First-principles data

Crystal, Space group, System, Theory, Remark, Result
BeZnS2, Cm, -, r2SCAN, -, E_f -1.1 eV per atom
cubic La4O, Pm-3m, -0.8% biaxial strain in the (110) plane, HISS, without LO-TO splitting, highest optical phonon frequency at Γ 242 cm⁻¹
MgCdZn2Te4, Amm2, -, r²SCAN+D3(BJ), -, E_f -0.6 eV per atom
rhombohedral Na4BaAs2, R-3m, -, SG4, -, bulk elastic modulus 28 GPa